reaction MoO2(acac)2* + O* → MoO2(CH3C(O)CC(CH3)O)(acac)* + OH* on Mo(110), acac: acetylacetonate; harmonic transition-state theory on optB88-vdW//rev-vdW-DF2 (remark: the same calculation in rev-vdW-DF2 missed its lab check on barriers; close to its periodic image, so may depend on the cell's size); log10 of the backward rate constant in s⁻¹ (300 °C, per site at unit coverages) 4.8